- monoclinic ZrO2 in P21/c, Sr–Nb defect pair (Sr_{Zr}–Nb_{Zr}), charge -1, atom: Nb with 7 O at 1.84 to 2.26 Å, part of the defect: r2SCAN ΔSCF (remark: such values missed their lab check, which had only other elements) Nb 3d BE shift referenced to the niobium-on-zirconium defect with charge +1 -0.51 eV, Nb 3d BE shift due to initial-state effects, relative to the Nb-on-Zr defect at q = +1 -0.57 eV, core-hole screening contribution to the Nb 3d binding-energy shift with respect to substitutional Nb_Zr with charge +1 0.06 eV
- monoclinic HfO2, Nb–Ba defect pair (Nb_{Hf}–Ba_{Hf}), charge -1, atom: Nb with 7 O at 1.87 to 2.37 Å, part of the defect: PBEsol ΔSCF on r2SCAN geometries (remark: such values missed their lab check, which had only other elements) Nb 3d BE shift referenced to the niobium-on-hafnium defect with charge +1 -0.72 eV